First-principles data

Compound; Symmetry; Case; Theory; Result
Co₄Nb₂ZrGe₄; Immm; -; HISS; DOS near EF (about ±0.4 eV) 0.345 states/eV per atom
Sn₃Ta₂SSe₉; P3m1; neutral Se-site vacancy (site 2 of 9), 45-atom cell; rev-vdW-DF2; DOS near EF (about ±0.4 eV) 0.310 states/eV per atom
ordered VCl₁.₅Br₁.₅; P6̄2m; -; SCAN+rVV10; "DOS near EF (about ±0.4 eV) 0.489 states/eV per atom; spin polarization near EF 99.94 %; largest on-site spin moment 1.934 Bohr magnetons"
Ga₂Sc₅Si; Fmmm; neutral interstitial Ga, 32-atom cell; MS0; DOS near EF (about ±0.4 eV) 0.827 states/eV per atom